{"formula": "MgZn2O3", "sg": "P-3m1", "case": "Al substituting for Mg, under +3% of biaxial strain in the (0001) plane ({111} on the underlying cubic axes), 1 in 4", "xc": "GGA-PBEsol", "substitution energy E_sub [eV]": 0.9}